Computed values

Within r2SCAN+rVV10 with HSE06 band edges, an aluminum atom occupying a germanium lattice site in GeS (germanium(II) sulfide) in P21/m (in the growth that favours it most) (remark: The perfect crystal gains by a distortion that a defect or a carrier set off in another calculation, so it is probably unstable at 0 K, and these numbers are for the undistorted form) is found to have a formation energy in the +1 charge state with the Fermi level at the valence band maximum of 1.22 eV, a formation energy in the 0 charge state with the Fermi level at the valence band maximum of 1.32 eV and a formation energy in the -1 charge state with the Fermi level at the valence band maximum of 1.50 eV. A nitrogen atom occupying an oxygen lattice site in BaTi2O5 (BT2) in Pnma (site 4c at 0.33 0.25 0.07, in the growth that favours it most) was studied in r2SCAN with HSE06 band edges (remark: further charges may be stable), where its formation energy in the +3 charge state with the Fermi level at the valence band maximum equals -2.66 eV, its formation energy in the +2 charge state with the Fermi level at the valence band maximum equals -0.95 eV, its formation energy in the +1 charge state with the Fermi level at the valence band maximum equals 0.55 eV, its formation energy in the 0 charge state with the Fermi level at the valence band maximum equals 2.36 eV and its formation energy in the -1 charge state with the Fermi level at the valence band maximum equals 4.36 eV. Sb on Si's site in Fe3Al2Si3 in P-1 (site 2i at 0.46 0.59 0.65, in the growth that favours it most) was studied in r2SCAN with HSE06 band edges, where its formation energy in the +1 charge state with the Fermi level at the valence band maximum equals 1.51 eV and its formation energy in the 0 charge state with the Fermi level at the valence band maximum equals 1.93 eV. Within r2SCAN with HSE06 band edges, a lanthanum atom occupying a barium lattice site in BaAgSF in P4/nmm (in the growth that favours it most) (remark: further charges may be stable) is found to have a formation energy in the +1 charge state with the Fermi level at the valence band maximum of -0.88 eV and a formation energy in the -1 charge state with the Fermi level at the valence band maximum of 4.31 eV.